We ran DFT-LDA on Sr2CuSi2O7 (P-421m) (remark: doubtful: it includes the strain energy of another functional's geometry) and found that its formation energy per atom is -2.91 eV atom⁻¹.